Simulation summary

bare Ru(0001) surface, surface Ru atom (bonded to 9 Ru, and to Cl of the adsorbate; level with the adsorbate-free surface's top heavy atom; one of 3 alike) beside reacted SiHCl3 (split into Cl2Si (on Ru), H (on Ru) and Cl (on Ru)), coverage 0.99 per nm²; PBEsol ΔSCF on r2SCAN+rVV10 geometries (remark: its lab check passed, but had no case like this; other products may be lower); binding energy of the Ru 3d5/2 photoemission line (zero at the Fermi level, calibrated using one measured line): 279.78 eV; Ru 3d5/2 binding energy shift relative to the substrate peak: -0.22 eV